{"formula": "rutile WO2", "sg": "P42/mnm", "xc": "revPBE", "electronic density of states near the Fermi level (within about 0.2 eV) [states/eV per atom]": 0.310}